Calculated properties

We ran ωB97M-V//r²SCAN+rVV10 on the reaction Mo(CO)6 → Mo(CO)5* + CO on amorphous HfO2 with 6.7 F per nm² (1.19 nm² cell) (remark: not checked against measurements; one patch of a glass that a learned potential made; the slab has a lower form) and found that its reaction energy from the separated reactants to the adsorbed products is 0.05 eV, its E(separated products) − E(separated reactants) is 0.43 eV, its energy of the separated products relative to the separated reactants, with surface annealing is 0.24 eV and its gaseous product desorption energy is 0.38 eV.